BaMnGaF7 (space group C2/c, monoclinic) / r2SCAN+U / magnetization M 0.0 μB/atom
ordered Ta0.75Nb0.25C (space group Cmmm, orthorhombic) / r2SCAN meta-GGA / magnetization M 0.0 μB/atom
LaHg2 (space group P6/mmm) / r2SCAN meta-GGA (remark: the magnetic order is undecided) / magnetization M 0.0 μB/atom
Ba3In2N4 (space group Pnna, orthorhombic) / HSE06 hybrid DFT / magnetization M 0.0 μB/atom
LaRuSi2 (space group P21/m, monoclinic) / r2SCAN meta-GGA / magnetization M 0.0 μB/atom
Hf5Al3N (space group P63/mcm, hexagonal) / r2SCAN meta-GGA / magnetization M 0.0 μB/atom
Nb3Ru5B2 (space group P4/mbm) / r2SCAN meta-GGA / magnetization M 0.0 μB/atom
CaCu6Ge2 (space group R-3m, rhombohedral) / r2SCAN meta-GGA / magnetization M 0.0 μB/atom
TeSe4 (space group Cc) / rev-vdW-DF2 / magnetization M 0.0 μB/atom
GaSi2As (space group I-42d) / r2SCAN+rVV10 / magnetization M 0.0 μB/atom
MgAl7 (space group Fm-3m, cubic) / r2SCAN meta-GGA / magnetization M 0.0 μB/atom
AlSiSe3 (space group P-31m) / r2SCAN meta-GGA / magnetization M 0.0 μB/atom
KCdAs (space group P4/nmm) / r2SCAN+rVV10 / magnetization M 0.0 μB/atom
Ba3Ir (space group P63/mcm, hexagonal) / r2SCAN meta-GGA / magnetization M 0.0 μB/atom
Rb2NaVOF5 (space group I4mm) / r2SCAN+U (remark: the magnetic order is undecided) / magnetization M 0.1 μB/atom
Li2Sn2Se3 (space group R-3m, rhombohedral) / r2SCAN+rVV10 / magnetization M 0.0 μB/atom
Co5SiB2 (space group I4/mcm) / r2SCAN meta-GGA (remark: the magnetic order is undecided) / magnetization M 0.7 μB/atom
RaIn2P2 (space group P63/mmc, hexagonal) / r2SCAN+rVV10 / magnetization M 0.0 μB/atom
Cu2InBSe4 (space group I-4, tetragonal) / r2SCAN+rVV10 / magnetization M 0.0 μB/atom
beta-arsenic telluride / r2SCAN+rVV10 / magnetization M 0.0 μB/atom
MgPtF6 (space group Fm-3m, cubic) / r2SCAN meta-GGA / magnetization M 0.0 μB/atom
MoMn3B4 (space group Pm) / r2SCAN meta-GGA / magnetization M 0.9 μB/atom
Ca4Al2Si2O11 (space group R-3c, rhombohedral) / r2SCAN meta-GGA / magnetization M 0.0 μB/atom
CuZn2GaSe4 (space group I-4, tetragonal) / HSE06 hybrid DFT / magnetization M 0.0 μB/atom